Formula, Case, Method, Remark, Result
"polar orthorhombic HfO₂ containing Ce on 12.5% of the cation sites in a planar arrangement, adjacent cation planes normal to the b axis being filled in turn", "homogeneous switching via polar/spacer layer exchange, stress-free Hf₂₈Ce₄O₆₄ cell", r²SCAN+rVV10, another path to the same state is lower, volume per cation site (at the transition state) 36.11 Å³; calculated band gap (at the transition state) 2.41 eV
tetragonal (P42/nmc) Hf₀.₅Zr₀.₅O₂:Y with Y at a cation-site fraction of 6.25% and compensating V_O at an O-site fraction of 1.56%, "ε_xx = ε_yy = -2% referred to the polar phase's (001) plane, this phase's own lowest-energy orientation, one SQS realization, Hf₁₅Zr₁₅Y₂O₆₃", r²SCAN+rVV10, -, volume per cation site 32.76 Å³; mean in-plane stress (positive if tensile) -6.9 GPa